First-principles data

G0W0@r2SCAN run on AlSbO₄ (Cmmm, #65), gap: G0W0, wavelength: 589, thickness: 500 finished: calculated band gap by G0W0 to which the spectrum is moved = 4.70 eV, calculated band gap by G0W0 = 4.70 eV